DFT results

Br1 Cu1 H1 Li1 in No. 160 | DFT-PBE (remark: without LO-TO splitting) | highest phonon wavenumber at q = 0 (without LO–TO splitting): 1668 cm^-1